- TiGeSi (space group Fdd2), (011) surface: DFT (r2SCAN) surface energy γ 1.74 J m⁻²